DFT results

Cr7Pb in I4/mmm, with the lattice vectors of Cr7Ga
functional: SOGGA
remark: doubtful
DOS within ~0.2 eV of E_F: 0.743 states/eV per atom
spin polarization near E_F: -10.46 %
largest local spin magnetic moment μ_spin: 0.776 Bohr magnetons

CoCu2Al4 in C2/m, under biaxial strain of +3% in the (001) plane
functional: DFT-LDA
DOS within ~0.2 eV of E_F: 0.520 states/eV per atom

Ti5In2 in C2/m
functional: TM
DOS within ~0.2 eV of E_F: 0.988 states/eV per atom

AuCuFe2O4 in P-6m2, under biaxial strain of -2.4% in the (0001) plane
functional: GGA-PBEsol
remark: doubtful: it relaxed to a cell whose proportions differ from the given one's by over 8%
DOS within ~0.2 eV of E_F: 0.788 states/eV per atom
spin polarization near E_F: -79.20 %
largest local spin magnetic moment μ_spin: 1.096 Bohr magnetons
strain-induced change in total energy: 9.901 meV atom⁻¹
mean biaxial stress (tension positive): -6.378 GPa

VCo2 in Immm
functional: optB88-vdW
DOS within ~0.2 eV of E_F: 1.452 states/eV per atom
average Fermi velocity: 2.360 10⁵ m/s
spin polarization near E_F: -34.34 %
largest local spin magnetic moment μ_spin: 0.661 Bohr magnetons

Hf2OF5 in Immm
functional: r²SCAN
DOS within ~0.2 eV of E_F: 0.365 states/eV per atom

W2Ru3Ni in Cm, biaxially strained by +2.4% in the (100) plane, cell otherwise fixed
functional: r2SCAN+SOC
DOS within ~0.2 eV of E_F: 1.069 states/eV per atom

La4Ir3Sn in Pmm2, at 3 GPa
functional: vdW-DF-cx
DOS within ~0.2 eV of E_F: 0.616 states/eV per atom

Ni4CoSn in C2/m
functional: v2-sregTM
DOS within ~0.2 eV of E_F: 0.853 states/eV per atom
spin polarization near E_F: -48.30 %
largest local spin magnetic moment μ_spin: 1.567 Bohr magnetons

MgRhSi2 in P21/m
functional: DFT-LDA
DOS within ~0.2 eV of E_F: 0.332 states/eV per atom

W2TiS2Se2Te2 in P3m1
functional: PBEsol+SOC
DOS within ~0.2 eV of E_F: 0.481 states/eV per atom
largest local spin magnetic moment μ_spin: 0.127 Bohr magnetons
maximum on-site orbital magnetic moment (absolute value): 0.060 Bohr magnetons

L10 FeNi in P4/mmm, [001] axis strained uniaxially by +2.4%
functional: GGA-PBEsol
DOS within ~0.2 eV of E_F: 0.641 states/eV per atom
average Fermi velocity: 4.469 10⁵ m/s
spin polarization near E_F: -30.37 %
largest local spin magnetic moment μ_spin: 2.535 Bohr magnetons
strain-induced change in total energy: 3.967 meV atom⁻¹
σ (uniaxial, tension positive): 4.958 GPa
experiment: unstrained Fe0.5Ni0.5 (alloy, Fm-3m): ordered moment = 2.54 μB (single crystal, for Fe, 300 K, disordered, neutron scattering)